Within HSE06, LuAlH4F2 in I4/mmm is found to have a calculated VBM–CBM gap of 3.95 eV.